Within r2SCANh, LiAgScAlSe4 in I-4 is found to have a theoretical band gap of 3.02 eV.
A Sb-for-Pt substitution (site 2 of 3) in PtS (platinum(II) sulfide) in P42/m, no. 84 (sublattice concentration 1/16) was studied in DFT-r2SCAN, where its lattice constant a equals 6.569 Å, its lattice constant c equals 6.588 Å, its mean distance from the doped site to its 4 nearest neighbours equals 2.649 Å and its change in volume per atom equals 3.258 %.
Hg substituting for Al in NiAs-type AlP in P63/mmc (1 in 18) was studied in DFT-r2SCAN, where its density of states within about 0.4 eV of the Fermi level equals 0.219 states/eV per atom.
A neutral Al-on-Zn antisite in Al3ZnTi2 in P63/mmc, no. 194 (supercell size: 36 atoms, reference: pure elements) was studied in MACE-MPA-0 (machine-learned potential), where its defect formation energy equals -0.05 eV.